Ca2SeSO6 [Pmn21, No. 31] was studied in MACE-MPA-0 (machine-learned potential), where its speed of sound (shear waves, polycrystal) equals 2.893 km/s and its Debye temperature (elastic) equals 393.8 K.

NaAg2In3S6 [C2/m, No. 12] was studied in PET-OMat-S (machine-learned potential), where its speed of sound (shear waves, polycrystal) equals 1.926 km/s and its Debye temperature (elastic) equals 232.0 K.

Within SevenNet-l3i5 (machine-learned potential), Pb2AlGa3O8 [P1, No. 1] is found to have a speed of sound (shear waves, polycrystal) of 2.275 km/s and a Debye temperature (elastic) of 302.3 K.

HfZrSi2S2 [Imma, No. 74] was studied in GGA-PBEsol, where its speed of sound (shear waves, polycrystal) equals 3.771 km/s and its Debye temperature (elastic) equals 489.7 K.

Within GGA-PBE, AlIn2GaO6 [R3, No. 146] is found to have a speed of sound (shear waves, polycrystal) of 3.530 km/s and a Debye temperature (elastic) of 526.6 K.

Hf7TiC5 [Cm, No. 8] was studied in SevenNet-l3i5 (machine-learned potential), where its speed of sound (shear waves, polycrystal) equals 2.699 km/s and its Debye temperature (elastic) equals 362.2 K.

Mg2Zn2SnSiO8 [Imm2, No. 44] was studied in GGA-PBEsol, where its speed of sound (shear waves, polycrystal) equals 3.481 km/s and its Debye temperature (elastic) equals 530.4 K.

Within rigid-ion Morse (force field), Ca6CoNiTi2O12 [R32] is found to have a speed of sound (shear waves, polycrystal) of 3.801 km/s and a Debye temperature (elastic) of 548.7 K.

In3PSb2 [Pmm2] was studied in SevenNet-l3i5 (machine-learned potential), where its speed of sound (shear waves, polycrystal) equals 1.833 km/s and its Debye temperature (elastic) equals 190.7 K.

Mg3Zn2CdTe6 [P31m, No. 157] was studied in PET-OMat-S (machine-learned potential), where its speed of sound (shear waves, polycrystal) equals 1.808 km/s and its Debye temperature (elastic) equals 187.7 K.

Within PET-OMAD-S+D3(BJ) (machine-learned potential), Cd6SeS5 [Cm, No. 8] is found to have a speed of sound (shear waves, polycrystal) of 1.696 km/s and a Debye temperature (elastic) of 196.5 K.

Al2In2Sb3As [Cmm2, No. 35] was studied in MACE-MPA-0 (machine-learned potential), where its speed of sound (shear waves, polycrystal) equals 2.103 km/s and its Debye temperature (elastic) equals 222.6 K.

Within MACE-MPA-0 (machine-learned potential), ordered AlP0.25As0.75 [Pm, No. 6] is found to have a speed of sound (shear waves, polycrystal) of 3.237 km/s and a Debye temperature (elastic) of 380.6 K.

Ca2PtZn [Amm2, No. 38] was studied in GGA-PBE, where its speed of sound (shear waves, polycrystal) equals 1.910 km/s and its Debye temperature (elastic) equals 217.7 K.

Within PET-OMat-S (machine-learned potential), YIn2Ga9N12 [P1, No. 1] is found to have a speed of sound (shear waves, polycrystal) of 3.625 km/s and a Debye temperature (elastic) of 511.6 K.

Ru2Rh4CoPtAl8 [I4mm, No. 107] was studied in PET-OMat-S (machine-learned potential), where its speed of sound (shear waves, polycrystal) equals 3.447 km/s and its Debye temperature (elastic) equals 480.6 K.

Within GGA-PBE, CaMgH4 [P21/m] is found to have a speed of sound (shear waves, polycrystal) of 3.889 km/s and a Debye temperature (elastic) of 581.8 K.

Within PET-MAD-S 1.6 (machine-learned potential), Ag2Mg4Ga2Se7S [Pm, No. 6] is found to have a speed of sound (shear waves, polycrystal) of 2.021 km/s and a Debye temperature (elastic) of 230.6 K.

Ba4ZrPb3O12 [Im-3m, No. 229] was studied in SevenNet-0 (machine-learned potential), where its speed of sound (shear waves, polycrystal) equals 2.928 km/s and its Debye temperature (elastic) equals 382.2 K.

Within GGA-PBE, ordered AlP0.6As0.4 [R3m, No. 160] is found to have a speed of sound (shear waves, polycrystal) of 3.922 km/s and a Debye temperature (elastic) of 463.8 K.

SiC3 [Imm2, No. 44] was studied in r²SCAN, where its speed of sound (shear waves, polycrystal) equals 9.195 km/s and its Debye temperature (elastic) equals 1495 K.

Al2In2Sb3N [Cmm2, No. 35] was studied in MACE-MPA-0 (machine-learned potential), where its speed of sound (shear waves, polycrystal) equals 1.729 km/s and its Debye temperature (elastic) equals 194.9 K.

Within PET-MAD-S 1.6+D3(BJ) (machine-learned potential), Ag2AlInW4O16 [P2, No. 3] is found to have a speed of sound (shear waves, polycrystal) of 2.209 km/s and a Debye temperature (elastic) of 323.3 K.

Within PET-OMat-S (machine-learned potential), Rb4MoSe3S [R3m, No. 160] is found to have a speed of sound (shear waves, polycrystal) of 1.366 km/s and a Debye temperature (elastic) of 135.2 K.

Within MACE-MPA-0 (machine-learned potential), SrPd4Pt [Cmmm, No. 65] is found to have a speed of sound (shear waves, polycrystal) of 2.125 km/s and a Debye temperature (elastic) of 264.0 K.

Within MACE-MPA-0 (machine-learned potential), YLuO3 [C2/m] is found to have a speed of sound (shear waves, polycrystal) of 2.550 km/s and a Debye temperature (elastic) of 360.4 K.

SnPbSi2CGe3 [Pm, No. 6] was studied in MACE-MPA-0 (machine-learned potential), where its speed of sound (shear waves, polycrystal) equals 2.095 km/s and its Debye temperature (elastic) equals 247.4 K.

Mg4SnPbO8 [F-43m, No. 216] was studied in LDA, where its speed of sound (shear waves, polycrystal) equals 3.535 km/s and its Debye temperature (elastic) equals 524.4 K.

CdZn2SSe2 [Cm] was studied in GGA-PBE, where its speed of sound (shear waves, polycrystal) equals 2.189 km/s and its Debye temperature (elastic) equals 252.4 K.

Within GGA-PBEsol, NaLi3Cu4O4 [Imm2] is found to have a speed of sound (shear waves, polycrystal) of 2.683 km/s and a Debye temperature (elastic) of 386.4 K.

Mg2ZnCd5O8 [Pm, No. 6] was studied in MACE-MPA-0+D3(BJ) (machine-learned potential), where its speed of sound (shear waves, polycrystal) equals 2.018 km/s and its Debye temperature (elastic) equals 277.5 K.

Within PET-MAD-S 1.6+D3(BJ) (machine-learned potential), luzonite-type InGa3P4 [P-43m] is found to have a speed of sound (shear waves, polycrystal) of 3.191 km/s and a Debye temperature (elastic) of 381.3 K.